First-principles data

DFT-r2SCAN predicts that Y5Ir2Pb (I4/mcm) has a net moment of 0.0 μB/atom.

DFT-r2SCAN predicts that K3As7 (Cmc21) has a net moment of 0.0 μB/atom.

DFT-r2SCAN gives Hf3InN (Cmcm) a net moment of 0.0 μB/atom.

DFT-r2SCAN gives Tl2BeSiS4 (C2) a net moment of 0.0 μB/atom.

DFT-r2SCAN predicts that SiB2S3 (R-3m) (remark: the magnetic order is undecided) has a net moment of 0.0 μB/atom.

r2SCAN+rVV10 predicts that indium bismuthide (F-43m) has a net moment of 0.0 μB/atom.

DFT-r2SCAN predicts that FeCo14Ge (P4/mmm) has a net moment of 1.7 μB/atom.

r2SCAN+rVV10 predicts that LiIn2N2 (R-3m) has a net moment of 0.0 μB/atom.

DFT-r2SCAN gives W2MoB6 (Cmcm) a net moment of 0.0 μB/atom.

DFT-r2SCAN predicts that Ti4NbO5 (P4/mmm) has a net moment of 0.0 μB/atom.

DFT-r2SCAN predicts that yttrium carbodiimide (C2/m) has a net moment of 0.0 μB/atom.

DFT-HSE06 predicts that CaEuB12O8N8 (C2) (remark: the magnetic order is undecided) has a net moment of 0.2 μB/atom.

DFT-HSE06 gives ilmenite-type ZnSiO3 (R-3) a net moment of 0.0 μB/atom.

DFT-r2SCAN predicts that Mo6ReIr (Pm-3) has a net moment of 0.0 μB/atom.

r2SCAN+rVV10 predicts that CuAl3O2N2 (P-3m1) has a net moment of 0.0 μB/atom.

DFT-HSE06 gives La9Bi7O16Se8 (Amm2) a net moment of 0.0 μB/atom.